Simulation summary

Crystal, Symmetry, Functional, Result
Zr5C4N, R-3m, r2SCAN meta-GGA, elongation of the equilibrium shape 1; flatness of the equilibrium shape 1; share of the equilibrium shape on its main form of face 99 %; mean surface energy of the equilibrium shape 1.66 J/m²; formation energy of a 5 nm particle -1.022 eV per atom; sphericity of the equilibrium shape 0.81
monoclinic Al16Cu16Si4O41, Cm, r²SCAN+U+rVV10, energy of formation -2.43 eV/atom
rhombohedral Mg4N2S, R-3m, r²SCAN+rVV10, net moment 0.00 μB/atom
monoclinic AlScZnO4, P2/m, r2SCAN meta-GGA, energy of formation -3.00 eV/atom